Computed values

A neutral ruthenium self-interstitial (Ru_i) in ordered LaRuGe0.5Si0.5 in No. 99 (24-site supercell) was studied in optB88-vdW, where its density of states within about 0.4 eV of the Fermi level equals 0.631 states/eV per atom.

Within HSE, B7N5P2 in No. 160 is found to have a formation energy of -0.6 eV/atom.

Within GGA-PBEsol, AlPtLa2 in No. 160 is found to have a lowest optical phonon at the zone centre (negative if imaginary) of 83.21 cm⁻¹.

Within HSE, a gold-for-nickel substitution (AuNi) (12-fold site) in Cu6Ni6La in No. 12 (sublattice concentration 1/12) is found to have a density of states within about 0.4 eV of the Fermi level of 0.395 states/eV per atom.

Within GGA-PBEsol, PdSc2Mg2 in No. 139 (remark: without LO-TO splitting) is found to have a highest zone-center phonon frequency of 262 cm-1.

A bismuth-for-tellurium substitution (BiTe) in KRb2TeH in No. 123 (sublattice concentration 1/8) was studied in PET-OMat-S (machine-learned potential), where its substitution energy equals 2.3 eV.

CuYGdO4 in No. 63 was studied in MACE-MPA-0 (machine-learned potential), where its shear modulus (Hill average) equals 60.02 GPa, its Young's modulus (Hill average) equals 158.9 GPa, its highest zone-centre vibration of the computed cell equals 562.7 cm⁻¹, its Poisson's ratio (Hill average) equals 0.324, its longitudinal speed of sound in a polycrystal equals 5.789 km/s and its transverse speed of sound in a polycrystal equals 2.953 km/s.

TiZr4HfN6 in No. 99 was studied in r²SCAN, where its lattice constant a equals 3.204 Å and its lattice constant c equals 13.60 Å.

Within HSE, Cr3K2CsTe6 in No. 12 is found to have a calculated band gap of 0.7 eV.

Ga2InBAs4 in No. 8 was studied in MACE-MPA-0 (machine-learned potential) (remark: without LO-TO splitting), where its highest zone-center phonon frequency equals 433 cm-1.

The (110) surface of SrCaAg2 in P4/mmm (5.3 Å film) was studied in HSE, where its work function equals 2.4 eV.

Within r²SCAN, Mo substituting for Fe (site 2 of 5) in Fe5Ni3 in R3m (20% Mo) is found to have a lattice constant a of 2.595 Å, a lattice constant c of 49.66 Å, a mean distance from the doped site to its 12 nearest neighbours of 2.624 Å and a change in volume per atom of 5.199 %.

Within HISS+SOC, Na2CsH2F(0 1 0) in No. 71 (6.9 Å slab) is found to have a calculated smallest direct gap of 4.405 eV.

The (100) surface of Nb3B4 in Immm (6.3 Å film) was studied in r²SCAN, where its surface energy equals 3.3 J/m2.

Within GGA-PBEsol, a neutral molybdenum-on-hafnium antisite defect (MoHf) (site 3 of 3) in MoHf3C2Si2 in No. 156 (32-atom supercell, referenced to the pure elements) is found to have a formation energy of 1.4 eV.

Al6Cu3Ag in No. 156 was studied in r²SCAN+SOC, where its density of states within about 0.4 eV of the Fermi level equals 0.241 states/eV per atom.

The (110) surface of TaCu2Al in P4mm (6.0 Å film) was studied in WC, where its density of states within about 0.2 eV of the Fermi level equals 0.632 states/eV per atom.

The (010) surface of Al5P4As in Cm (7.8 Å film) was studied in r²SCAN, where its calculated band gap equals 1.7 eV.

TaCs2Br3ClI2 in No. 42 was studied in HSE, where its volume equals 40 Å³/atom.

AuPd5(0 1 0) in No. 12 (4.1 Å slab) was studied in r²SCAN+SOC (remark: doubtful: it includes the strain energy of another functional's geometry), where its surface energy equals 1.8 J/m2.

A silicon-for-oxygen substitution (SiO) (3-fold site) in orthorhombic ZrCaO3 in No. 62 (sublattice concentration 1/24) was studied in HSE, where its lattice constant a equals 5.870 Å, its lattice constant b equals 8.024 Å, its lattice constant c equals 5.671 Å, its mean distance from the doped site to its 3 nearest neighbours equals 2.570 Å and its change in volume per atom equals 3.885 %.

A nanosheet of CrV3Se8 in No. 166 (2L) was studied in vdW-DF-C09, where its net magnetic moment equals 0.4 μB/atom.

A neutral aluminum-on-tin antisite defect (AlSn) in SnAlSc6 in No. 123 (32-site supercell) was studied in BLYP, where its density of states within about 0.4 eV of the Fermi level equals 1.424 states/eV per atom.

A calcium-for-barium substitution (CaBa) in RuLaBa2O6 in No. 148 (sublattice concentration 1/6) was studied in r²SCAN (remark: not the ground state), where its net spin moment of the cell equals 9 μB and its largest spin moment on one atom equals 1.812 μB.

A neutral hydrogen interstitial defect (H_i) in Ru3HfSc2 in No. 123 (24-site supercell) was studied in HSE12, where its density of states within about 0.4 eV of the Fermi level equals 0.367 states/eV per atom.

Within GGA-PBEsol, a sulfur-for-oxygen substitution (SO) in Bi2GdO4Cl in No. 123 (sublattice concentration 1/16) is found to have a lattice constant a of 3.918 Å, a lattice constant c of 8.945 Å, a mean distance from the doped site to its 4 nearest neighbours of 2.564 Å and a change in volume per atom of 3.451 %.

Within sX-LDA, NbSr2N3(0 0 1) in No. 15 (12.5 Å slab) is found to have an ionization energy of 4.6 eV.

A silicon-for-carbon substitution (SiC) in Sc4CSn2 in No. 139 (sublattice concentration 1/5) was studied in r²SCAN+SOC, where its calculated gap between filled and empty levels equals 0.000 eV.

Al3NiRh2Zr2Hf(0 1 0) in No. 38 (12.1 Å slab) was studied in MACE-MPA-0 (machine-learned potential), where its surface energy equals 1.8 J/m2.

An indium-for-zinc substitution (InZn) in Nb2TiZnO8 in No. 3 (sublattice concentration 1/4) was studied in vdW-DF-C09 (remark: doubtful: it includes the strain energy of another functional's geometry), where its substitution energy equals 0.9 eV.

A neutral missing selenium atom (VSe) (next to 1 Al) in a sheet of AlInSe3 (45-site supercell) was studied in MS1 (remark: doubtful), where its ionization energy equals 6.3 eV.

A rhenium-for-lithium substitution (ReLi) in Li2O in No. 225 (x_Re = 2.5%) was studied in HSE, where its lattice constant a equals 4.657 Å and its change in volume per atom equals 6.007 %.